First-principles data

| compound | symmetry | case | theory | result |
|---|---|---|---|---|
| L10 NiFe(101) slab | - | 12.3 Å thick | PBE | mean distance to the closest neighbouring atom 2.486 angstrom; vertical distance between the film's topmost and bottommost nuclei 10.24 angstrom; shortest nearest-neighbor distance 2.475 angstrom |
| TaMo | Cmmm | (010) surface, 14.0 Å film | PBE | mean distance to the closest neighbouring atom 2.746 angstrom; vertical distance between the film's topmost and bottommost nuclei 11.63 angstrom; shortest nearest-neighbor distance 2.710 angstrom |
| Zr2Si (dizirconium silicide) | I4/mcm | (101)-oriented surface, 4.1 Å thick | PBEsol | mean distance to the closest neighbouring atom 2.679 angstrom; vertical distance between the film's topmost and bottommost nuclei 2.579 angstrom; shortest nearest-neighbor distance 2.561 angstrom |
| Al1 As2 Ga2 Sb1(010) slab | Imm2 | 6.2 Å thick | PBEsol | mean distance to the closest neighbouring atom 2.491 angstrom; vertical distance between the film's topmost and bottommost nuclei 4.857 angstrom; shortest nearest-neighbor distance 2.449 angstrom |
| ordered W0.5Mo0.5Se2 | Pmma | 2D sheet, thickness of 2 layers | PBE+D3(BJ) | mean distance to the closest neighbouring atom 2.533 angstrom; thickness between the outermost atoms 9.761 angstrom; average spacing between adjacent layers 6.397 angstrom |
| C1 N1 Nb2(11-20) slab | P3m1 | 6.6 Å thick | PBE | mean distance to the closest neighbouring atom 1.990 angstrom; vertical distance between the film's topmost and bottommost nuclei 4.983 angstrom; shortest nearest-neighbor distance 1.952 angstrom |
| ordered Bi2S1.5Te1.5 | C2/m | 2D sheet, thickness of 2 layers | PBE+D3(BJ) | mean distance to the closest neighbouring atom 2.855 angstrom; thickness between the outermost atoms 18.01 angstrom; average spacing between adjacent layers 10.15 angstrom |
| Ni3 Pt1(100) slab | C2/m | 12.7 Å thick | PBE | mean distance to the closest neighbouring atom 2.522 angstrom; vertical distance between the film's topmost and bottommost nuclei 10.68 angstrom; shortest nearest-neighbor distance 2.487 angstrom |